{"formula": "a-InGaZnO₄ at a low density of 5.53 g/cm³", "case": "Zn atom (bonded to 4 O; 3.62 Å from the defect) at an O vacancy (charge +2; the missing O was bonded to 1 In, 2 Ga and 1 Zn; nearest metals In at 2.4 Å, Ga at 2.5 Å, Zn at 2.5 Å, Ga at 2.7 Å and Ga at 3.3 Å)", "xc": "HSE06 on r²SCAN geometries", "remark": "such values missed their lab check; a learned potential made the glass", "C_Q (e²qQ/h) of ⁶⁷Zn [MHz]": -24.2}